polar orthorhombic HfO2 (Pca21), zirconium-on-hafnium substitution, charge -1, spin 1/2, about C1 symmetry, nucleus: O with 2 Hf at 2.02 to 2.07 Å and 1 Zr at 2.16 Å, 2.16 Å from the atom with the most spin by HSE06 hybrid DFT (remark: the electron may be partly the host's own) -> smallest-magnitude principal value of the ¹⁷O hyperfine tensor 0.46 MHz, ¹⁷O principal hyperfine coupling constant (middle by magnitude) 5.37 MHz, oxygen-17 hyperfine interaction tensor eigenvalue farthest from zero 6.58 MHz, core contribution to the ¹⁷O Fermi contact term -0.27 MHz
alpha-Al2O3 (R-3c), Cl on O's site next to Ge on Al's site, charge -1, spin 1/2, about C1 symmetry, nucleus: O with 4 Al at 1.87 to 1.99 Å, 2.78 Å from the atom with the most spin, mean of 2 alike by HSE06 hybrid DFT -> smallest-magnitude principal value of the ¹⁷O hyperfine tensor -52.4 MHz, ¹⁷O principal hyperfine coupling constant (middle by magnitude) -52.4 MHz, oxygen-17 hyperfine interaction tensor eigenvalue farthest from zero -70.6 MHz, core contribution to the ¹⁷O Fermi contact term 3.90 MHz